Simulation summary

r²SCAN run on AlCuYb [P-62m, hexagonal] finished: bulk modulus K = 74 GPa
HSE run on Al2FeI8 [C2/m, monoclinic] finished: calculated minimum vertical gap between the valence and conduction bands = 3.28 eV, bandgap calculated with spin–orbit coupling (SOC) = 3.03 eV